- bare (110) face of tungsten, reaction Al(iBu)3 → Al(iBu)2* + iBu* (Al(iBu)3 = triisobutylaluminium) at a full inhibitor layer of aniline (bound by aniline → C6H6N* + ½ H2; 2.7 per nm²), 1.48 nm² cell, gas at 10 Pa: transition-state theory on r2SCAN+rVV10 (remark: not checked against measurements; an unconfirmed saddle; with estimated vibrations) log₁₀ of the Arrhenius prefactor for the surface reaction starting from the adsorbed state, in s⁻¹, at 250 °C 13.1, log10 of the rate constant from the adsorbed state in s⁻¹ at 250 °C -16.2
- amorphous HfO2 film surface with an areal OH density of 6.7/nm², reaction LaCp3 → La(C5H5)2* + C5H5* (LaCp3 = tris(cyclopentadienyl)lanthanum), 1.19 nm² cell, gas at 10 Pa: transition-state theory on r2SCAN+rVV10 (remark: this method missed its lab check on sticking probabilities; one patch of a glass that a learned potential made; with estimated vibrations) log₁₀ of the Arrhenius prefactor for the surface reaction starting from the adsorbed state, in s⁻¹, at 250 °C 12.6, log10 of the rate constant from the adsorbed state in s⁻¹ at 250 °C 5.8
- bare (111) face of copper, reaction Ta(NMe2)5 → C10H29N5Ta* + H* (by C-H scission; Ta(NMe2)5 = pentakis(dimethylamido)tantalum) at a full inhibitor layer of aniline (bound by aniline → C6H6N* + ½ H2; 5.4 per nm²), less one molecule per cell,, 1.48 nm² cell, gas at 10 Pa: transition-state theory on r2SCAN+rVV10 (remark: not checked against measurements; from a constrained structure, not a true saddle; with estimated vibrations) log₁₀ of the Arrhenius prefactor for the surface reaction starting from the adsorbed state, in s⁻¹, at 250 °C 14.1, log10 of the rate constant from the adsorbed state in s⁻¹ at 250 °C -19.5
- methyl-functionalized amorphous SiO2 (model of SiOCH) with 2.8 Si-CH3/nm² and 1.4 OH/nm², reaction O-[C3H9Si]* + Ir(MeCp)(chd) → O-Ir(chd)* + [C3H9Si]MeCp (Ir(MeCp)(chd) = (1,3-cyclohexadiene)(methylcyclopentadienyl)iridium) at a full inhibitor layer of (dimethylamino)trimethylsilane (bound by SiMe3(NMe2) + H* → SiC3H9* + C2H7N; 0.7 per nm²), 1.45 nm² cell, gas at 10 Pa: transition-state theory on r2SCAN+rVV10 (remark: not checked against measurements; a higher saddle may lie on the way; one patch of a glass that a learned potential made; the slab may have a lower form; with estimated vibrations) log₁₀ of the Arrhenius prefactor for the surface reaction starting from the adsorbed state, in s⁻¹, at 250 °C 13.2, log10 of the rate constant from the adsorbed state in s⁻¹ at 250 °C -18.9
- wurtzite-type CoO(0001) surface with a bridging OH coverage of 5.7 nm⁻² (model of the native oxide of Co), reaction Mo(PhEt)2 → C16H19Mo* + H* (by C-H scission; Mo(PhEt)2 = bis(ethylbenzene)molybdenum), 1.40 nm² cell, gas at 10 Pa: transition-state theory on r2SCAN+rVV10 (remark: this method missed its lab check on sticking probabilities; a lower path may exist; a spin crossing wasn't calculated; a structure isn't fully relaxed; with estimated vibrations) log₁₀ of the Arrhenius prefactor for the surface reaction starting from the adsorbed state, in s⁻¹, at 250 °C 13.7, log10 of the rate constant from the adsorbed state in s⁻¹ at 250 °C -3.6
- bare (0001) face of ruthenium, reaction CCTBA → Co2(CO)5(C6H10)* + CO* (CCTBA = dicobalt hexacarbonyl tert-butylacetylene) at a full inhibitor layer of aniline (bound by aniline → C6H6N* + ½ H2; 1.9 per nm²), 1.57 nm² cell, gas at 10 Pa: transition-state theory on r2SCAN+rVV10 (remark: not checked against measurements; from a constrained structure, not a true saddle; the top may be a constrained point on the way into the layer; with estimated vibrations) log₁₀ of the Arrhenius prefactor for the surface reaction starting from the adsorbed state, in s⁻¹, at 250 °C 9.7, log10 of the rate constant from the adsorbed state in s⁻¹ at 250 °C 11.3, base-10 logarithm of the reactive sticking coefficient, 250 °C 0.0
- pristine TiN(100), reaction LaCp3 → La(C5H5)2* + C5H5* (LaCp3 = tris(cyclopentadienyl)lanthanum), 1.16 nm² cell, gas at 10 Pa: transition-state theory on r2SCAN+rVV10 (remark: this method missed its lab check on sticking probabilities; crowded by its periodic images; the path was followed in a higher electronic state; with estimated vibrations) log₁₀ of the Arrhenius prefactor for the surface reaction starting from the adsorbed state, in s⁻¹, at 250 °C 13.6, log10 of the rate constant from the adsorbed state in s⁻¹ at 250 °C 9.7
- hydroxylated m-ZrO2(-111) with 4.5 × 10¹⁴ bridging OH/cm², reaction O-H* + MoO2Cl2 → O-MoO2Cl* + HCl at a full inhibitor layer of (dimethylamino)trimethylsilane (bound by SiMe3(NMe2) + H* → SiC3H9* + C2H7N; 3.0 per nm²), 1.33 nm² cell, gas at 10 Pa: transition-state theory on r2SCAN+rVV10 (remark: not checked against measurements; from a constrained structure, not a true saddle; the top may be a constrained point on the way into the layer; with estimated vibrations) log₁₀ of the Arrhenius prefactor for the surface reaction starting from the adsorbed state, in s⁻¹, at 400 °C 10.9, log10 of the rate constant from the adsorbed state in s⁻¹ at 400 °C 2.6
- Ru(0001) surface covered by disordered RuO2 with 3.8 OH/nm² (Ru native-oxide model), reaction O-H* + Ru(EtCp)2 → O-Ru(EtCp)* + EtCpH (Ru(EtCp)2 = bis(ethylcyclopentadienyl)ruthenium) at a full inhibitor layer of butylphosphonic acid (bound by BuPO3H2 + OH* → PC4H10O3* + H2O; 3.8 per nm²), less one molecule per cell,, 1.57 nm² cell, gas at 10 Pa: transition-state theory on r2SCAN+rVV10 (remark: not checked against measurements; from a constrained structure, not a true saddle; one patch of a glass that a learned potential made; the reference layer relaxed to a lower form; with estimated vibrations) log₁₀ of the Arrhenius prefactor for the surface reaction starting from the adsorbed state, in s⁻¹, at 250 °C 12.6, log10 of the rate constant from the adsorbed state in s⁻¹ at 250 °C -39.8
- bare cubic TaN(100), distorted, reaction Si(nPr)(OMe)3 → C6H15O3Si* + H* (by C-H scission, with the H going to the surface's N; Si(nPr)(OMe)3 = trimethoxy(propyl)silane), 1.54 nm² cell, gas at 10 Pa: transition-state theory on r2SCAN+rVV10 (remark: this method missed its lab check on sticking probabilities; a structure isn't fully relaxed; the ideal slab's distortion is peculiar to this cell; with estimated vibrations) log₁₀ of the Arrhenius prefactor for the surface reaction starting from the adsorbed state, in s⁻¹, at 250 °C 11.7, log10 of the rate constant from the adsorbed state in s⁻¹ at 250 °C -2.0
- hydroxylated (0001) face of hexagonal wurtzite ZnO with OH in bridging positions at 5.6 groups per nm², reaction HfCl4 → HfCl3* + Cl* at a full inhibitor layer of (dimethylamino)trimethylsilane (bound by SiMe3(NMe2) + H* → SiC3H9* + C2H7N; 2.8 per nm²), less one molecule per cell,, 1.44 nm² cell, gas at 10 Pa: transition-state theory on r2SCAN+rVV10 (remark: not checked against measurements; the polar slab has an unscreened field; with estimated vibrations) log₁₀ of the Arrhenius prefactor for the surface reaction starting from the adsorbed state, in s⁻¹, at 250 °C 12.8, log10 of the rate constant from the adsorbed state in s⁻¹ at 250 °C 7.2
- bare (111) face of rhodium, reaction Hf(NMe2)4 → Hf(NMe2)3* + NMe2* (Hf(NMe2)4 = tetrakis(dimethylamido)hafnium), 0.99 nm² cell, gas at 10 Pa: transition-state theory on r2SCAN+rVV10 (remark: this method missed its lab check on sticking probabilities; crowded by its periodic images; r2SCAN+rVV10's magnetism here may be an artefact; with estimated vibrations) log₁₀ of the Arrhenius prefactor for the surface reaction starting from the adsorbed state, in s⁻¹, at 250 °C 13.0, log10 of the rate constant from the adsorbed state in s⁻¹ at 250 °C 5.5
- bare Co(0001), reaction [C4H10O3P]* + Ru(tmm)(CO)3 → [C4H10O3P]Ru(tmm)(CO)2* + CO (Ru(tmm)(CO)3 = tricarbonyl(trimethylenemethane)ruthenium) at a full inhibitor layer of butylphosphonic acid (bound by BuPO3H2 → PC4H10O3* + ½ H2; 5.4 per nm²), 1.47 nm² cell, gas at 10 Pa: transition-state theory on r2SCAN+rVV10 (remark: not checked against measurements; a structure isn't fully relaxed; from a constrained structure, not a true saddle; with estimated vibrations) log₁₀ of the Arrhenius prefactor for the surface reaction starting from the adsorbed state, in s⁻¹, at 250 °C 12.5, log10 of the rate constant from the adsorbed state in s⁻¹ at 250 °C -49.4
- Si0.5Ge0.5(100)-(2×1), with one H on each dimer atom, reaction Si-H* + Hf(NEtMe)4 → Si-Hf(NEtMe)3* + HNEtMe (Hf(NEtMe)4 = tetrakis(ethylmethylamido)hafnium), 1.22 nm² cell, gas at 10 Pa: transition-state theory on r2SCAN+rVV10 (remark: this method missed its lab check on sticking probabilities; crowded by its periodic images; one random arrangement of the alloy; with estimated vibrations) log₁₀ of the Arrhenius prefactor for the surface reaction starting from the adsorbed state, in s⁻¹, at 250 °C 12.2, log10 of the rate constant from the adsorbed state in s⁻¹ at 250 °C 6.6
- bare (110) face of molybdenum, reaction MoCl5 → MoCl4* + Cl* at a full inhibitor layer of CF3C2H4SH (bound by CF3C2H4SH → C3H4SF3* + ½ H2; 5.9 per nm²), 1.54 nm² cell, gas at 10 Pa: transition-state theory on r2SCAN+rVV10 (remark: not checked against measurements; from a constrained structure, not a true saddle; the top may be a constrained point on the way into the layer; with estimated vibrations) log₁₀ of the Arrhenius prefactor for the surface reaction starting from the adsorbed state, in s⁻¹, at 400 °C 12.2, log10 of the rate constant from the adsorbed state in s⁻¹ at 400 °C -24.4
- bare β-Mo2N(001), reaction SiMe3(NMe2) → SiMe3* + NMe2* (SiMe3(NMe2) = (dimethylamino)trimethylsilane), 1.44 nm² cell, gas at 10 Pa: transition-state theory on r2SCAN+rVV10 (remark: this method missed its lab check on sticking probabilities; r2SCAN+rVV10's magnetism here may be an artefact; the path was followed in a higher electronic state; the slab has a lower form; with estimated vibrations) log₁₀ of the Arrhenius prefactor for the surface reaction starting from the adsorbed state, in s⁻¹, at 250 °C 12.3, log10 of the rate constant from the adsorbed state in s⁻¹ at 250 °C 3.7
- amorphous Al2O3 film surface with an areal OH density of 7.2/nm², reaction SiH2Cl2 → SiH2Cl* + Cl* (with one of the surface's OH pulled off it and onto the Si, so that the unit has no bond to the surface), 1.11 nm² cell, gas at 10 Pa: transition-state theory on r2SCAN+rVV10 (remark: this method missed its lab check on sticking probabilities; a higher saddle may lie on the way; includes a surface proton's move; one patch of a glass that a learned potential made; other bonds change too; the slab has a lower form; with estimated vibrations) log₁₀ of the Arrhenius prefactor for the surface reaction starting from the adsorbed state, in s⁻¹, at 250 °C 12.7
- amorphous MoO3 surface bearing 4.1 OH groups per square nanometer, a model of the native oxide on Mo metal, reaction O-[C4H12NSi]* + MoCl5 → O-MoCl4* + [C4H12NSi]Cl at a full inhibitor layer of bis(dimethylamino)dimethylsilane (bound by SiMe2(NMe2)2 + H* → SiC4H12N* + C2H7N; 2.0 per nm²), 1.46 nm² cell, gas at 10 Pa: transition-state theory on r2SCAN+rVV10 (remark: not checked against measurements; a structure isn't fully relaxed; one patch of a glass that a learned potential made; with estimated vibrations) log₁₀ of the Arrhenius prefactor for the surface reaction starting from the adsorbed state, in s⁻¹, at 400 °C 13.1, log10 of the rate constant from the adsorbed state in s⁻¹ at 400 °C 6.5
- amorphous Ta2O5 film surface with an areal OH density of 4.7/nm², reaction [C4H9O3P]H* + MoCl5 → [C4H9O3P]MoCl4* + HCl at a full inhibitor layer of butylphosphonic acid (bound by BuPO3H2 + OH* → PC4H10O3* + H2O; 4.7 per nm²), 1.27 nm² cell, gas at 10 Pa: transition-state theory on r2SCAN+rVV10 (remark: not checked against measurements; an unconfirmed saddle; one patch of a glass that a learned potential made; the slab has a lower form; with estimated vibrations) log₁₀ of the Arrhenius prefactor for the surface reaction starting from the adsorbed state, in s⁻¹, at 400 °C 12.4
- a-Si3N4 with 4.3 NH2/nm² and 4.3 NH/nm², reaction N-H* + Ru(EtCp)(NC4H4) → N-Ru(NC4H4)* + EtCpH (Ru(EtCp)(NC4H4) = (ethylcyclopentadienyl)(pyrrolyl)ruthenium), 1.16 nm² cell, gas at 10 Pa: transition-state theory on r2SCAN+rVV10 (remark: this method missed its lab check on sticking probabilities; its edge-sharing tetrahedra may be unusually reactive; one patch of a glass that a learned potential made; the slab has a lower form) log₁₀ of the Arrhenius prefactor for the surface reaction starting from the adsorbed state, in s⁻¹, at 250 °C 13.1, log10 of the rate constant from the adsorbed state in s⁻¹ at 250 °C -5.7
- bare (111) face of platinum, reaction Ru(tmm)(CO)3 → Ru(tmm)(CO)2* + CO* (Ru(tmm)(CO)3 = tricarbonyl(trimethylenemethane)ruthenium) at a full inhibitor layer of butylphosphonic acid (bound by BuPO3H2 → PC4H10O3* + ½ H2; 4.8 per nm²), less one molecule per cell,, 1.67 nm² cell, gas at 10 Pa: transition-state theory on r2SCAN+rVV10 (remark: not checked against measurements; from a constrained structure, not a true saddle; the reference layer relaxed to a lower form; the top may be a constrained point on the way into the layer; with estimated vibrations) log₁₀ of the Arrhenius prefactor for the surface reaction starting from the adsorbed state, in s⁻¹, at 250 °C 12.1, log10 of the rate constant from the adsorbed state in s⁻¹ at 250 °C -3.9
- bare CoSi2(111), ending in a Si-Co-Si trilayer, reaction [C6H6N]* + MoCl5 → Cl* + [C6H6N]MoCl4 at a full inhibitor layer of aniline (bound by aniline → C6H6N* + H*; 3.6 per nm²), 1.10 nm² cell, gas at 10 Pa: transition-state theory on r2SCAN+rVV10 (remark: not checked against measurements; an unconfirmed saddle; the adsorbed precursor is ionized, so this holds only at about one per cell; with estimated vibrations) log₁₀ of the Arrhenius prefactor for the surface reaction starting from the adsorbed state, in s⁻¹, at 400 °C 11.2, log10 of the rate constant from the adsorbed state in s⁻¹ at 400 °C -0.8